Calculated properties

r²SCAN gives a Pd-for-Zr substitution in Pb2ZrTiO6 (R3m, no. 160) (remark: this charge state isn't settled) a distance from the Pd atom to its nearest neighbour, O (charge -4) of 1.99 Å and a displacement of the Pd atom from the lattice site (charge -4) of 1.17 Å.